According to PBEsol, a S dopant on a F site in Cs₃TeO₃F₃ (R3, #146) (substituted fraction x = 1/9) has a net spin moment of the cell of 1 μB and a largest spin moment on one atom of 0.435 μB.